{"compound": "SnGe4C", "space_group": "I-4m2", "system": "(100) surface, 7.6 Å thick hydrogen-passivated film", "method": "DFT (LDA)", "density of states N(E) averaged over approximately E_F ± 0.2 eV [states/eV per atom]": 0.052}